Task: estimate the r2SCAN result for Ni2AuCd (P4/mmm).
Answer: volume per atom 14 Å^3/atom